Simulation summary

- Ga$_{2}$RuCa [R$\bar{3}$m, no. 166], neutral Ru vacancy ($\mathrm{V_{Ru}}$), supercell size: 32 atoms, reference: pure elements: SOGGA (remark: doubtful: it includes the strain energy of another functional's geometry) E$_{f}$ 0.7 eV